Calculated properties

| Formula | Space group | Case | Theory | Result |
|---|---|---|---|---|
| Al₃Co₆Y₂B | P6̄m2 | -3% axial strain in the [0001] direction | HSE06 hybrid DFT | calculated Eg 0.00 eV |
| YSc₂S | R3̄m | - | GGA-PBEsol | mean atomic volume 22.9 A^3/atom |